Within r²SCAN, ZnSrS2 (space group P63mc) is found to have a ρ_calc of 3.71 g/cm³, a decomposition energy ΔE_d (compound minus competing phases) of 214 meV per atom and a cohesion energy of 3.80 eV per atom.